formula, system, method, remark, electric quadrupole coupling constant C_Q of the O-17 nucleus [MHz]
amorphous InGaZnO4 (cooled at 3 K/ps), "O atom (bonded to 2 Ga and 2 Zn at 1.89 to 2.13 Å), defect-free, quenched sample 3", LAK on r2SCAN geometries, such values missed their lab check; a learned potential made the glass, 2.39